Simulation summary

compound & symmetry & functional & G-modulus [GPa] & E-modulus [GPa] \\
\hline
Sr9La6Al6Re2Tc2O35 & C2/m & r2SCAN & 95 & 240 \\